| formula | space group | case | theory | remark | ionization energy [eV] |
|---|---|---|---|---|---|
| (010)-oriented monoclinic Ca5ZnO6 surface | C2/m | 5.0 Å thin film | LDA | - | 3.3 |
| monoclinic ScSbSe2Te | Cm | 2D sheet, 2-layer slab | LDA | doubtful | 5.0 |
| (100)-oriented tetragonal GaAl4N2P3 surface | I-4m2 | 7.2 Å thin film | r2SCAN | - | 4.8 |
| (010)-oriented monoclinic Ag2ZnIn2S5 surface | Cm | 4.0 Å thin film | optPBE-vdW | - | 5.7 |
| Rh2O3(II) | - | (100) facet, 3.6 Å thin film | rev-vdW-DF2 | - | 4.7 |
| (11-20)-oriented trigonal Ga3NPSb surface | P3m1 | 7.5 Å thin film | PBEsol | - | 4.8 |
| (100)-oriented tetragonal CsLiCdTe2 surface | I-4m2 | 11.5 Å thin film | PBEsol | - | 4.4 |
| PbSnSSe | Cm | (010) surface, 18.8 Å film | HSE06 | - | 4.7 |
| Cd3Zn2S2Se3 | R3m | (11-20) surface, 6.1 Å film | HSEsol | - | 6.4 |
| Ca2Ni3O8 | C2/m | (110) surface, 5.0 Å film | HSEsol | - | 6.4 |
| K4ThO4 | C2/m | (010) surface, 5.6 Å film | r2SCAN | - | 2.3 |
| (010)-oriented monoclinic ordered Ba0.5Ca0.5CO3 surface | P2_1/m | 5.2 Å thin film | HISS | - | 7.9 |
| (11-20)-oriented hexagonal RbNiBr3 surface | P6_3/mmc | 7.2 Å thin film | PBEsol | not the ground state | 5.2 |
| NiBi2F8 | - | neutral fluorine vacancy (V_F) (next to 2 Ni) in a sheet, 33-atom supercell | PBEsol | - | 5.1 |
| (110)-oriented orthorhombic ordered CdSe0.5Te0.5 surface | Pmn2_1 | 8.0 Å thin film | PBEsol | - | 5.4 |
| BaSrMgAs2 | Cmc21 | (110) surface, 13.1 Å film | PBEsol | - | 2.9 |
| (100)-oriented orthorhombic ordered Cd0.5Hg0.5S0.5Se0.5 surface | Pmn2_1 | 4.2 Å thin film | LDA | - | 6.0 |
| ordered In0.5Ga0.5P0.75As0.25 | - | (11-20) surface slab, thickness ≈ 10 Å, indices referred to the ordered cell, Sb substituted for the outermost As | PBEsol | - | 5.0 |
| (100)-oriented tetragonal MgBeZn2O4 surface | I-42m | 11.0 Å thin film | PBEsol | - | 6.2 |
| KNa2VSe4 | - | (100) film, about 11 Å thick (on the ordered crystal's own axes) | r2SCAN | - | 5.8 |
| (100)-oriented tetragonal ordered Cd0.4Hg0.4Zn0.2Se surface | I-4m2 | 4.2 Å thin film | HSE06 | - | 5.9 |
| trigonal TiSn2S6 | P-31m | 2D sheet, 2-layer slab | HSE06+D3 | - | 7.4 |
| (110)-oriented tetragonal NaTaN2 surface | I-42d | 7.5 Å thin film | HSE06 | - | 4.4 |
| K2CdGeO4 | I-4 | (100) surface, 14.7 Å film | r²SCAN+D3(BJ)-ATM | - | 5.9 |